Task: estimate the r2SCAN+rVV10 result for the reaction O(surface) + 2 HF(g) → 2 F(surface) + H2O(g) on initially bare monoclinic HfO2(-111), after replacing 6.9 O per nm² by 2 F each (1.31 nm² cell) (remark: not checked against measurements).
Answer: mean differential reaction energy over the range from zero to this coverage -1.92 eV and mean reaction energy between 5.3 nm⁻² and this coverage -1.40 eV

Task: estimate the r2SCAN+rVV10 result for the reaction OH(surface) + 1/2 Br2(g) → Br(surface) + 1/2 O2(g) + 1/2 H2(g) on rearranged variant of OH/a-InGaZnO4 after 3.4 Br-for-OH substitutions per nm² (1.16 nm² surface cell) (remark: not checked against measurements; a rebuilt layer, which a real surface needn't reach; one patch of a glass that a learned potential made).
Answer: mean differential reaction energy over the range from zero to this coverage 1.15 eV

Q: What does RPBE//r2SCAN+rVV10 give for the reaction HCl(g) → HCl(surface, split or whole) on initially clean, siloxane-terminated α-quartz SiO2(0001) surface after adsorption of 7.0 HCl molecules per nm² (1.44 nm² surface cell) (remark: not checked against measurements; a rebuilt layer, which a real surface needn't reach)?
A: The mean differential reaction energy over the range from zero to this coverage is -0.29 eV and the mean reaction energy between 4.9 nm⁻² and this coverage is 0.03 eV.

Task: estimate the HSE06//r2SCAN+rVV10 result for the reaction 1/2 H2(g) → H(surface) on Si(111):H (one H atop each top-layer Si atom) at an added H coverage of 6.9 per nm² (1.15 nm² surface cell) (remark: r2SCAN+rVV10 missed its lab check on metals; a rebuilt layer, which a real surface needn't reach).
Answer: mean differential reaction energy over the range from zero to this coverage 0.14 eV and mean reaction energy between 5.2 nm⁻² and this coverage 0.25 eV

Q: What does r2SCAN+rVV10 give for the reaction H(g) → H(surface) on initially bare Cu(100), after adsorbing 3.9 H per nm² (1.01 nm² cell) (remark: this method missed its lab check)?
A: The mean differential reaction energy over the range from zero to this coverage is -2.60 eV.

Q: What does HSE06//r2SCAN+rVV10 give for the reaction N(surface) + 3 HCl(g) → 3 Cl(surface) + NH3(g) on initially bare β-Si3N4(10-10), after replacing 1.5 N per nm² by 3 Cl each (1.32 nm² cell) (remark: not checked against measurements; a rebuilt layer, which a real surface needn't reach)?
A: The mean differential reaction energy over the range from zero to this coverage is -5.41 eV and the mean reaction energy between 0.8 nm⁻² and this coverage is -3.65 eV.

Q: What does r2SCAN+rVV10 give for the reaction 1/2 H2(g) → H(surface) on W(110) + 21.2 H/nm² (adsorbed on the bare surface) (0.85 nm² surface cell) (remark: this method missed its lab check)?
A: The mean differential reaction energy over the range from zero to this coverage is -0.61 eV and the mean reaction energy between 14.2 nm⁻² and this coverage is -0.19 eV.

Task: estimate the RPBE//r2SCAN+rVV10 result for the reaction 1/2 Cl2(g) → Cl(surface) on Al(100) + 6.3 Cl/nm² (adsorbed on the bare surface) (1.27 nm² surface cell) (remark: r2SCAN+rVV10 missed its lab check; a rebuilt layer, which a real surface needn't reach).
Answer: mean differential reaction energy over the range from zero to this coverage -1.98 eV and mean reaction energy between 3.1 nm⁻² and this coverage -1.99 eV

Q: What does r2SCAN+rVV10 give for the reaction 1/2 F2(g) → F(surface) on RuAl(110) slab, initially bare, with F surface coverage of 23.9 atoms per square nanometre (1.00 nm² surface cell) (remark: this method missed its lab check; a rebuilt layer, which a real surface needn't reach; r2SCAN+rVV10's magnetism here may be an artefact)?
A: The mean differential reaction energy over the range from zero to this coverage is -4.25 eV and the mean reaction energy between 16.0 nm⁻² and this coverage is -4.20 eV.

Q: What does RPBE//r2SCAN+rVV10 give for the reaction 1/2 F2(g) → F(surface) on initially bare Si0.5Ge0.5(100), with buckled dimers (p(2×2)), after adsorbing 6.5 F per nm² (1.23 nm² surface cell) (remark: r2SCAN+rVV10 missed its lab check on metals; a rebuilt layer, which a real surface needn't reach; one random arrangement of the alloy)?
A: The mean differential reaction energy over the range from zero to this coverage is -4.03 eV and the mean reaction energy between 4.9 nm⁻² and this coverage is -3.94 eV.

Q: What does RPA@PBEsol//r2SCAN+rVV10 give for the reaction HF(g) → HF(surface, split or whole) on 4H-SiC(0001), with one H on each top Si atom, after adsorbing 1.0 HF per nm² (0.98 nm² cell) (remark: r2SCAN+rVV10 missed its lab check on metals; a rebuilt layer, which a real surface needn't reach; on the hexagonally stacked one of this polytype's two terraces)?
A: The mean differential reaction energy over the range from zero to this coverage is 0.21 eV.

Q: What does r2SCAN+rVV10 give for the reaction HF(g) → HF(surface, split or whole) on initially bare MgO(100), after adsorbing 17.0 HF per nm² (1.41 nm² cell) (remark: not checked against measurements; a rebuilt layer, which a real surface needn't reach)?
A: The mean differential reaction energy over the range from zero to this coverage is -1.62 eV and the mean reaction energy between 11.4 nm⁻² and this coverage is -1.37 eV.

Q: What does RPBE//r2SCAN+rVV10 give for the reaction O(surface) + 2 HF(g) → 2 F(surface) + H2O(g) on fluorine-modified α-Al2O3(0001) (5.1 O/nm² of the bare surface replaced, each by 2 F) (1.37 nm² surface cell) (remark: not checked against measurements)?
A: The mean differential reaction energy over the range from zero to this coverage is -2.27 eV and the mean reaction energy between 2.9 nm⁻² and this coverage is -1.85 eV.

Task: estimate the HSE06//r2SCAN+rVV10 result for the reaction HCl(g) → HCl(surface, split or whole) on HCl/AlN(10-10) (6.5 molecules nm⁻² adsorbed on the clean surface) (0.93 nm² surface cell) (remark: not checked against measurements).
Answer: mean differential reaction energy over the range from zero to this coverage -2.98 eV and mean reaction energy between 4.3 nm⁻² and this coverage -2.31 eV

Task: estimate the r2SCAN+rVV10 result for the reaction HCl(g) → Cl(surface) + 1/2 H2(g) on otherwise bare NiSi(010) slab (Pnma, with b the smallest lattice parameter) carrying 14.2 Cl adatoms per nm² (1.13 nm² surface cell) (remark: not checked against measurements; a rebuilt layer, which a real surface needn't reach; the starting surface has a lower form).
Answer: mean differential reaction energy over the range from zero to this coverage -0.89 eV

Task: estimate the HSE06//r2SCAN+rVV10 result for the reaction HBr(g) → Br(surface) + 1/2 H2(g) on Br-adsorbed Ge(100) (θ = 9.4 Br/nm², clean starting surface: p(2×2), buckled dimers) (1.28 nm² surface cell) (remark: r2SCAN+rVV10 missed its lab check on metals; a rebuilt layer, which a real surface needn't reach).
Answer: mean differential reaction energy over the range from zero to this coverage -0.79 eV